DFT results

According to r²SCAN, a C atom occupying a Si lattice site complexed with a H interstitial defect in β-trisilicon tetranitride (space group P6_3/m) (total spin moment of 0 μB in the -1 charge state and 1 μB in the -2 charge state) (remark: it has rearranged away from the named sites; one charge is never the lowest (negative U); one vibration describes it poorly; from an extrapolated curve; such values missed their lab check) has a Huang–Rhys factor in charge state -2, starting from the geometry of charge state -1 of 43.

According to HSE, a H interstitial defect in 4H-carborundum (total spin moment of 0 μB in the +1 charge state and 1 μB in the 0 charge state) (remark: one charge is never the lowest (negative U); one vibration describes it poorly; such values missed their lab check) has a Huang–Rhys factor in charge state +1, starting from the geometry of charge state 0 of 16, a 1D effective phonon energy ħΩ, charge +1, +1/0 CCD of 160 meV and a 1D effective phonon energy ħΩ, charge 0, +1/0 CCD of 75 meV.

According to HSE, a Se atom occupying an O lattice site in sapphire (aluminum(III) oxide) (net spin 1 μB at charge +3 and 0 μB at charge +2, in a metastable form at charge +3 and +2) (remark: one charge is never the lowest (negative U); one vibration describes it poorly; such values missed their lab check) has a Huang–Rhys factor in charge state +3, starting from the geometry of charge state +2 of 67, a 1D effective phonon energy ħΩ, charge +3, +3/+2 CCD of 25 meV, a Huang–Rhys factor in charge state +2, starting from the geometry of charge state +3 of 75, a 1D effective phonon energy ħΩ, charge +2, +3/+2 CCD of 26 meV and a free-to-bound emission linewidth at 0 K (electron capture in charge state +3) of 0.58 eV.

At the DD-r²SCAN level, a P atom occupying a Si lattice site in α-quartz silicon(IV) oxide (space group P3_221) (spin state with total moment 1 μB for defect charge 0 and 0 μB for defect charge -1, metastable form of the defect at charge 0) (remark: one charge is never the lowest (negative U); one vibration describes it poorly; such values missed their lab check) shows a Huang–Rhys factor in charge state 0, starting from the geometry of charge state -1 of 76, a 1D effective phonon energy ħΩ, charge 0, 0/-1 CCD of 49 meV, a Huang–Rhys factor in charge state -1, starting from the geometry of charge state 0 of 47, a 1D effective phonon energy ħΩ, charge -1, 0/-1 CCD of 51 meV, a free-to-bound emission linewidth at 0 K (electron capture in charge state 0) of 0.54 eV and a spectral width of the emission at T = 0 K (h⁺ capture, initial q = -1) of 0.53 eV.

At the HISS level, the Zr vacancy in m-zirconium(IV) oxide (spin state with total moment 0 μB for defect charge -2 and 1 μB for defect charge -3, metastable form of the defect at charge -3) (remark: one charge is never the lowest (negative U); a lower electronic state was found; one vibration describes it poorly; from an extrapolated curve; such values missed their lab check) shows a Huang–Rhys factor in charge state -3, starting from the geometry of charge state -2 of 120.

According to DD-r²SCAN, a Ge atom occupying a N lattice site in aluminium nitride (AlN) (total spin moment of 2 μB in the +3 charge state and 3 μB in the +2 charge state) (remark: one charge is never the lowest (negative U); one vibration describes it poorly; such values missed their lab check) has a Huang–Rhys factor in charge state +3, starting from the geometry of charge state +2 of 25, a 1D effective phonon energy ħΩ, charge +3, +3/+2 CCD of 38 meV, a Huang–Rhys factor in charge state +2, starting from the geometry of charge state +3 of 53, a 1D effective phonon energy ħΩ, charge +2, +3/+2 CCD of 50 meV and a free-to-bound emission linewidth at 0 K (electron capture in charge state +3) of 0.51 eV.

At the DD-r²SCAN level, a H interstitial defect in sinoite (disilicon dinitride oxide) (total spin moment of 1 μB in the 0 charge state and 0 μB in the -1 charge state) (remark: one charge is never the lowest (negative U); one vibration describes it poorly; such values missed their lab check) shows a Huang–Rhys factor in charge state 0, starting from the geometry of charge state -1 of 49, a 1D effective phonon energy ħΩ, charge 0, 0/-1 CCD of 51 meV, a Huang–Rhys factor in charge state -1, starting from the geometry of charge state 0 of 22, a 1D effective phonon energy ħΩ, charge -1, 0/-1 CCD of 105 meV and a spectral width of the emission at T = 0 K (h⁺ capture, initial q = -1) of 0.66 eV.

At the r²SCAN level, Ni on Hf's site in monoclinic HfO2 (space group P21/c) (net spin 2 μB at charge -2 and 1 μB at charge -3) (remark: one vibration describes it poorly; such values missed their lab check) shows a Huang–Rhys factor in charge state -2, starting from the geometry of charge state -3 of 59, a 1D effective phonon energy ħΩ, charge -2, -2/-3 CCD of 24 meV and a 1D effective phonon energy ħΩ, charge -3, -2/-3 CCD of 18 meV.

According to HSE, a Se atom occupying an O lattice site in indium gallium zinc oxide (InGaZnO4) (space group P2/m) (cation-ordered cell, O site with 2 Ga + 2 Zn neighbours and average bond length 2.03 Å, M = 0 μB at charge +2, M = 1 μB at charge +1) (remark: one charge is never the lowest (negative U); one vibration describes it poorly; such values missed their lab check) has a Huang–Rhys factor in charge state +2, starting from the geometry of charge state +1 of 50, a 1D effective phonon energy ħΩ, charge +2, +2/+1 CCD of 32 meV and a 1D effective phonon energy ħΩ, charge +1, +2/+1 CCD of 20 meV.